He–S pair (neutral atoms, isolated), lowest electronic state found, positive if the S end is positive by scalar-relativistic r²SCAN → μ(R = 0.05 Å) -0.33 D, μ(R = 0.07 Å) -0.56 D, μ(R = 0.1 Å) -0.81 D, μ(R = 0.125 Å) -0.91 D, μ(R = 0.15 Å) -0.92 D, μ(R = 0.2 Å) -0.77 D
(201)-oriented PtSi surface (Pnma), outer planes as cut: Si/Si/Pt/PtSi at depths of 0.0/0.3/0.6/0.9 Å, axes: 5.7 × 3.6 × 6.0 Å by r²SCAN+rVV10//rev-vdW-DF2 (remark: not checked against measurements) → work function 4.97 eV; vs observed: PtSi (Pnma): work function = 5.4 eV (approximate mid-value of reported values)
OH-covered a-SiO2 with 4.1 OH nm⁻², reaction O-H* + (O)2Hf(C5H5)(NMe2)* → (O)3Hf(C5H5)* + HNMe2 (later ligand exchange; following O-H* + HfCp(NMe2)3 → O-Hf(C5H5)(NMe2)2* + HNMe2 and then O-H* + O-Hf(C5H5)(NMe2)2* → (O)2Hf(C5H5)(NMe2)* + HNMe2; the grafted Hf is bonded to two O of the surface), 1.45 nm² cell by ωB97M-V//r²SCAN+rVV10 (remark: r2SCAN+rVV10 missed its lab check on barriers; a lower path may exist; may be largely strain; one patch of a glass that a learned potential made) → Ea 2.35 eV, reverse barrier from the adsorbed products 3.57 eV
amorphous HfO2 with 6.7 OH per nm², C atom (bonded to 3 H and C) of intact adsorbed SiMe3(OEt), coverage 0.84 per nm² by PBEsol ΔSCF on r²SCAN+rVV10 geometries (remark: not checked against measurements; one small patch, and a learned potential made the glass) → core-level C 1s binding-energy shift (relative to C bonded to 3 H and C in gaseous SiMe3(OEt)) -0.88 eV
low-density amorphous InGaZnO4 (4.75 g/cm³), Zn atom (neighbours O at 1.85, 1.96 and 2.03 Å; H at 1.71 Å; nearest metal Zn at 2.50 Å; 1.71 Å from the defect) at an O vacancy holding two H (charge 0; as two H on metals; the missing O was bonded to 1 In and 3 Zn; nearest metals Zn at 1.9 Å, In at 2.0 Å, Zn at 2.1 Å, Zn at 2.9 Å and Zn at 3.1 Å) by LAK ΔSCF on r²SCAN geometries (remark: not checked against measurements; a learned potential made the glass) → core-electron binding energy shift ΔCEBE of Zn 2p from the Zn mean in the defect-free film -0.54 eV
clean (10-10) surface of AlN, neutral Ge atom on Al's site, 1.23 nm² cell by r²SCAN+rVV10 (remark: this method missed its lab check) → E_seg (layer 6 → top layer), negative if favorable -1.88 eV, energy change on moving the atom from the sixth layer to the second layer -1.00 eV, segregation energy, 6th atomic layer → 3rd atomic layer (negative = favourable) -0.38 eV, E_seg, 6th → 4th layer (negative if favorable) -0.41 eV
an isolated pair of neutral Ne and W atoms, lowest electronic state found, spin-unrestricted by scalar-relativistic r²SCAN → ⟨S**2⟩ at r = 1.2 Å 0.00, ⟨S**2⟩ at r = 1.3 Å 6.05, ⟨S**2⟩ at r = 1.4 Å 6.05, ⟨S**2⟩ at r = 1.5 Å 6.04, ⟨S**2⟩ at r = 1.6 Å 6.04, ⟨S**2⟩ at r = 1.8 Å 6.06
one Ni atom on free-standing monolayer InSe with one Se vacancy in the upper face by RPBE on r²SCAN+rVV10 geometries (remark: not checked against measurements; from below, a trap on the path costs more to leave) → out-of-plane diffusion barrier across the sheet from the top side, from the landing site 0.91 eV, penetration barrier from below, relative to the landing site 0.52 eV
otherwise H-passivated Si(001)-2×1 surface, reaction GeH4(g) → GeH3* + H* (dissociative adsorption; GeH3 goes to the Ge atom and H to the Si atom) at the two atoms of one dimer (bare Si and bare Ge), 2.36 nm² cell by r²SCAN+rVV10 → transition-state interatomic distance of the Ge–Ge bond made in the reaction 2.96 Å, transition-state interatomic distance of the H–Si bond made in the reaction 1.58 Å, d(Ge–H) at the TS (bond cleaved) 1.86 Å, lower limit of the transition-state imaginary frequency 212 cm⁻¹
a free-standing (100) film of 8 cation layers cut from tetragonal (P42/nmc) ZrO2, indexed on a 3.6 × 3.6 × 5.2 Å cell, with 3 × (O added as a peroxide) on each face per 37 Å² cell by r²SCAN+rVV10 (remark: not checked against measurements; only metastable; rough) → E(triplet) − E(singlet) 3.4 eV
Co2/Mo(110), lowest form found, unreacted with the surface by RPBE (remark: the same calculation in r2SCAN+rVV10 missed its lab check; its magnetic state differs between methods) → per-atom dissociation energy of the supported cluster into isolated adatoms 0.08 eV, E_detach (one atom to an isolated adatom) 0.16 eV, E/atom above the bulk metal 0.32 eV, energy released per atom on forming the adsorbed cluster from free gas-phase atoms (positive if exothermic) 4.03 eV
initially clean β-Si3N4(10-10) with 13.6 Cl/nm² adsorbed, 1.32 nm² cell by r²SCAN+rVV10 (remark: a rebuilt layer, which a real surface needn't reach) → Bader charge before modification (mean), lifted surface N bonded to 1 added Cl -2.34 e, mean q_Bader(N) after modification, lifted surface N bonded to 1 added Cl atoms -1.63 e, average length of the intact N–Si back bonds before surface modification (lifted surface N bonded to 1 added Cl) 1.625 Å, avg. N–Si backbond length, post-modification (intact bonds only, raised surface N with 1 added Cl attached) 1.756 Å
amorphous TiO2 film surface with an areal OH density of 4.1/nm², reaction O-H* + Mo(cht)(CO)3 → O-Mo(CO)3(cht·H)* (Mo(cht)(CO)3 = tricarbonyl(cycloheptatriene)molybdenum), 1.46 nm² cell by rev-vdW-DF2//r²SCAN+rVV10 (remark: r2SCAN+rVV10 missed its lab check on barriers; one patch of a glass that a learned potential made) → ΔE‡ (from the adsorbed state) 0.71 eV, TS energy relative to separated reactants -0.17 eV
CHNH2* → CNH2* + H* on Ir(111) by r²SCAN+rVV10//rev-vdW-DF2 (remark: the same calculation in rev-vdW-DF2 missed its lab check) → intrinsic activation energy of the surface step, from the adsorbed reactant 0.93 eV
bare Cu(111) versus hydroxylated monoclinic ZrO2(-111), with 4.5 bridging OH per nm², initial uptake of HfI4 with no inhibitor, precursor at 10 Pa by transition-state theory on rev-vdW-DF2//r²SCAN+rVV10 (no better than guessing on published processes) (remark: this method missed its lab check on sticking probabilities; first steps on ideal surfaces, not a film's selectivity; this approach missed its lab check on selectivity; uptake on Cu(111) may be too high; uptake on ZrO2 may be too high) → log10 of the uptake selectivity for Cu(111) over ZrO2 (ratio of rates) at 150 °C 0.0, log10 of the uptake selectivity for Cu(111) over ZrO2 (ratio of rates) at 250 °C 0.0, log10 of the uptake selectivity for Cu(111) over ZrO2 (ratio of rates) at 350 °C -0.9
AlN (P6_3mc), Al recoil, wurtzite structure, bonded to 4 N, 192-atom cell at 0 K, kicked along [-0.51 0.89 -0.38 -1], 42° from pointing at a bonded neighbour, on a line that passes 0.5 Å from the N atom 4.3 Å ahead by r²SCAN molecular dynamics (remark: not checked against measurements; from the kinematics of one head-on collision with a free atom) → threshold Xe ion energy for any lasting displacement damage 86.8 eV, knock-on threshold Eth (incident electron energy, any stable defect) 426 keV
an adatom of O on free-standing monolayer h-BN by HSE06 (remark: such sites, shapes and spins missed their lab check) → μ_spin, net, at charge -1 1 Bohr magnetons, nearest-neighbour O–B distance in charge state -1 1.45 Å, QB(O) at q = -1 -0.91 e, μ_spin, net, at charge -2 0.0 Bohr magnetons, nearest-neighbour O–B distance in charge state -2 1.50 Å, QB(O) at q = -2 -1.60 e
gas-phase reaction AlCl3 + HF → AlFCl2 + HCl by PBE0-D3(BJ) → reaction enthalpy at 298 K -16.9 kJ mol⁻¹, entropy change of the reaction at 298 K and 1 bar 11 J/(mol K)
one silver atom incorporated on the scandium sublattice of Al3Sc at 0.2 Å below the Al/Sc-terminated (111) face by rev-vdW-DF2 → Ag z-coordinate relative to the top atoms of the clean slab (positive towards vacuum) 0.18 Å, Δr(Ag) relative to the lattice site 0.42 Å, nearest-neighbor Ag–Al distance 2.87 Å, net Bader charge of Ag -0.65 e, largest shift in a host atom's position 0.09 Å
La on Hf's site in a stack of amorphous HfO2 and amorphous SiO2 between TiN(001) electrodes with 1.7 more O per nm², 11.2 Å from the electrode's outer plane at interface 2 (with the amorphous SiO2) and 0.3 Å from the boundary between the oxides, in the amorphous HfO2, at a site bonded to 6 O, 8.6×10¹³ per cm² by r2SCAN (remark: one site in one model) → number of electrons donated to the metal gate by the defect, Bader partitioning -0.51, Bader partial charge of La 2.23 e, shortest bond length of the La atom, to O 2.22 Å
bare (0001) face of ruthenium, RuO4 adsorbed on a full inhibitor layer of benzotriazole (bound by benzotriazole → C6H5N3*; 1.9 per nm²), 1.57 nm² cell by transition-state theory on rev-vdW-DF2//r²SCAN+rVV10 (remark: not checked against measurements; with estimated vibrations) → Arrhenius desorption activation energy of the intact molecule at 250 °C 3.27 eV, base-10 logarithm of the rate constant for desorption of the intact molecule in s⁻¹ at 150 °C -21.2, base-10 logarithm of the rate constant for desorption of the intact molecule in s⁻¹ at 250 °C -13.7, base-10 logarithm of the rate constant for desorption of the intact molecule in s⁻¹ at 350 °C -8.7
wet-etch step in which aqueous OH⁻ breaks the Ge-Te bond of the GeTe cluster model GeH2(OH)-TeGeH3, 3 further explicit waters, etchant at 1 mol/L, direct path with no adduct by PBE0-D3(BJ)/SMD//B3LYP-D4 (remark: this method missed its lab check) → ΔG‡(25 °C, largest rise from reactants or any earlier minimum) 47.8 kJ mol⁻¹, log10 of the per-bond transition state theory rate in s⁻¹ at 25 °C in 1 M etchant 4.4
Si(100)-(2×1), with one F on each dimer atom, etch step (*Si)2SiF2 → the surface without it + SiF2(g) (SiF2 leaving; once the site has reacted with 1 F2), 1.18 nm² cell by RPBE//r²SCAN+rVV10 (remark: not checked against measurements) → surface reaction energy before product desorption 2.08 eV
wurtzite GaN with Gd on 4.17% of the cation sites, stress-free, one quasi-random Ga46Gd2N48 cell, single domain by r²SCAN+rVV10 → e33^clamped-ion -0.88 C m⁻², e33 (internal-strain contribution) 1.76 C m⁻², clamped-ion component C33 of the elastic tensor 443 GPa